Computed values

## amorphous HfO<sub>2</sub> film surface with an areal OH density of 6.7/nm², reaction Ru(tmm)(CO)3 → Ru(tmm)(CO)2* + CO (Ru(tmm)(CO)3 = tricarbonyl(trimethylenemethane)ruthenium) at a full inhibitor layer of 3-hexyne (bound by hexyne + H* → C6H11*; 2.5 per nm²), less one molecule per cell,, simulation cell cross-section 1.19 nm²
optB88-vdW//r²SCAN+rVV10 results
remark: not checked against measurements; one patch of a glass that a learned potential made
transition-state energy (relative to the separated reactants): 0.99 eV
activation barrier (from the adsorbed state): 2.00 eV
shift of the transition-state energy by the inhibitor (inhibited less uninhibited surface, each at its best site): 0.42 eV
reaction energy (from the separated reactants to the adsorbed products): 0.86 eV
reaction energy (from the separated reactants to the separated products): 0.95 eV

## bare cobalt(0001), reaction Ru(tmm)(CO)3 → C7H5O3Ru* + H* (by C-H scission; Ru(tmm)(CO)3 = tricarbonyl(trimethylenemethane)ruthenium) at a full inhibitor layer of acetic acid (bound by AcOH → C2H3O2* + ½ H2; 6.8 per nm²), simulation cell cross-section 1.47 nm²
r²SCAN+rVV10 results
remark: not checked against measurements; an unconfirmed saddle; the inhibitors move aside, over an unknown barrier
transition-state energy (relative to the separated reactants): 2.55 eV
activation barrier (from the adsorbed state): 2.88 eV
shift of the transition-state energy by the inhibitor (inhibited less uninhibited surface, each at its best site): 4.94 eV